At the PBE+D3(BJ) level, ordered ZrS1.5Te0.5 [No. 156] shows an enthalpy of formation of -1.5 eV atom⁻¹.

At the EAM (force field) level, W6PtAl [No. 200] shows a K0 of 282 GPa.

At the DFT-PBEsol level, ordered GaSb0.75P0.25 [No. 215] (remark: doubtful: the gap is so narrow that the bands may be crossed or inverted) shows a calculated minimum direct band gap of 0.180 eV.

At the PET-OMat-S (machine-learned potential) level, CZTS (Cu2ZnSnS4) [No. 82] (uniaxial [001] strain of +0.5%) shows a strain energy of 0.073 meV per atom and a longitudinal stress in uniaxial tension (+) or compression (−) of 0.236 GPa.

According to EAM (force field), Fe3Pt6Ni2Ag [No. 12] has a cell volume per atom of 13 Å³ per atom.

At the PET-OMAD-S (machine-learned potential) level, cubic Laves phase LaAl2 [Fd-3m] shows an enthalpy of formation of -0.4 eV atom⁻¹. Experimentally, it has a formation enthalpy of -36 kcal/mol (298 K).

According to DFT-PBE, Pd6Ge2Si [No. 189] (P-62m configuration, 50% heteroatomic pairs) has a D(E) averaged from about 0.4 eV below to about 0.4 eV above EF of 0.244 states/eV per atom.

According to PET-OMat-S (machine-learned potential), Zr10Ge7 [No. 162] has an enthalpy of formation of -0.8 eV atom⁻¹.

According to SevenNet-l3i5 (machine-learned potential), KScSn2O6 [Amm2] has a softest optical mode frequency at q = 0 (negative if unstable) of 27.78 cm⁻¹.

According to DFT-PBEsol, Zr6AlSiC4 [No. 187] has an enthalpy of formation of -0.9 eV atom⁻¹.

At the HSE06@PBE level, NaYC2O6 [No. 5] shows a calculated minimum direct band gap of 6.809 eV.

At the MACE-MPA-0 (machine-learned potential) level, V3MoNi8 [No. 12] shows a Hill-averaged shear modulus GH of 92.18 GPa and a Hill-averaged Young's modulus of 243.0 GPa.

At the DFT-PBE level, CuAlSSe [R3m] shows a Hill-averaged shear modulus GH of 22.06 GPa, a Hill-averaged Young's modulus of 54.70 GPa, an elastic modulus C11 of 125.6 GPa, an elastic modulus C12 of 55.75 GPa, an elastic modulus C13 of 12.33 GPa and an elastic modulus C33 of 23.09 GPa.

At the PBE+D3 level, MgAlCH [No. 123] shows a softest optical mode frequency at q = 0 (negative if unstable) of 185.5 cm⁻¹.

According to DFT-PBEsol, GaAl2PAs2 [No. 156] (+2% (0001) biaxial strain) has a softest optical mode frequency at q = 0 (negative if unstable) of 62.27 cm⁻¹.

At the GW (G0W0@PBE) level, GeSi2O6 [No. 5] (strained +4.5% in shear between [010] and [100]) shows a calculated minimum direct band gap of 7.966 eV.